Simulation summary

At the DD-r2SCAN level, a Ti dopant on a Hf site neighboring N in an interstitial position (Ti_Hf–N_i) in monoclinic HfO2 in P2_1/c, No. 14 (μ_tot(q = +3) = 0 μB, μ_tot(q = +2) = 1 μB, q = +2 in a metastable atomic configuration) (remark: it has rearranged away from the named sites; such values missed their lab check) shows a vertical emission energy if radiative (electron capture at charge +3) of 1.93 eV and a vertical photoionization energy (electron release from charge +2) of 4.15 eV.